DFT results

compound, space group, method, result
niobium gallium carbide, R3m, DFT-HSE06, theoretical E_g 0.00 eV
TiIrCuAl6, P4mm, MS-PBEl, density of states within about 0.2 eV of the Fermi energy 0.399 states/eV per atom
NaSe, P63/mmc, OFR2, mean atomic volume 24.4 A^3/atom
Zr5W, C2/m, DFT-r2SCAN, lowest Γ-point phonon frequency excluding acoustic modes (imaginary reported as negative) -40.96 1/cm